DFT results

r²SCAN+rVV10 run on samarium(III) bromide (SmBr₃) (Cmcm), at 300 K finished: median speed (heat carriers along the worst direction) = 1.0 km/s, median lifetime (heat carriers along the worst direction) = 28 ps
r²SCAN+rVV10 run on Y2TeSe2 (Immm), at 300 K finished: lattice thermal conductivity (a) = 5.9 W/(m K), lattice thermal conductivity (b) = 6.0 W/(m K), lattice thermal conductivity (c) = 2.9 W/(m K)
r²SCAN + spin-orbit coupling run on Na₆(SO₄)₂ClF (Fm-3m), p-type carriers (remark: The holes are so heavy that they may hop rather than move in bands, which the calculation assumes) finished: Seebeck coefficient at 900 K (doping 1e+18 per cm³) = 928 μV/K, Seebeck coefficient at 900 K (doping 1e+19 per cm³) = 729 μV/K, Seebeck coefficient at 900 K (doping 1e+20 per cm³) = 530 μV/K, Seebeck coefficient at 900 K (doping 1e+21 per cm³) = 329 μV/K
DFT (r2SCAN) run on GaAlSe3 (Cc) finished: refractive indices for light polarised (along b) = 2.486, refractive indices for light polarised (at θ = 72° from z and φ = 0° from x) = 2.491, refractive indices for light polarised (along c) = 2.543
r²SCAN and HSE06 run on NdMnPO (P4/nmm) finished: static dielectric constant = 18.7
r²SCAN+U run on FrNiAlF₆ (Imma), at 300 K finished: frequency below which heat is carried (50%) = 97 cm-1, frequency below which heat is carried (90%) = 423 cm-1
DFT (r2SCAN) run on tetragonal yttrium pyrogermanate finished: highest mode slope = 4.2 cm-1/GPa, highest mode Gruneisen parameter = 0.70, least Gruneisen parameter of modes from 50 cm-1 = -2.2, bulk modulus = 147 GPa
DFT (r2SCAN) run on Ga₂GeO₄ (Ama2) finished: electron Frohlich coupling = 2.84, electron polaron binding = 169 meV, electron polaron mass = 2.0 m_e, mean longitudinal polar phonon = 57 meV